First-principles data

## Cs2LiYF6 (Fm-3m)
G0W0@r²SCAN (with r²SCAN's spin-orbit coupling added) results
calculated minimum direct band gap (G0W0+SOC): 11.58 eV
calculated offset of the smallest direct gap above the band gap in G0W0 with SOC: 0.00 eV

## NaMn3O6 (Cmcm, orthorhombic)
r²SCAN+U+rVV10 results
maximum on-site magnetic moment: 3.35 μ_B
net magnetization: 0.00 T
energy of the lowest non-ferromagnetic order relative to the ferromagnetic state: -10 meV per magnetic atom